Calculated properties

Task: estimate the MACE-MPA-0 (machine-learned potential) result for Ag3Sb [Pmmn].
Answer: min. optical phonon freq. at Γ (imag. as negative) 46.32 cm^-1

Task: estimate the MS-B86bl result for Au2P2Se3S [Cm].
Answer: calculated band gap 0.00 eV

Task: estimate the PET-OMat-S (machine-learned potential) result for Rb5AuI4 [I4/mmm] (+1.5% biaxial strain in the (001) plane, other dimensions held).
Answer: strain energy per atom 1.652 meV atom⁻¹ and mean in-plane normal stress in the tension-positive convention 0.328 GPa

Q: What does OFR2 give for CaLiAs [I4/mmm]?
A: The electronic DOS in a window of about ±0.2 eV centered on the Fermi energy is 0.155 states/eV per atom.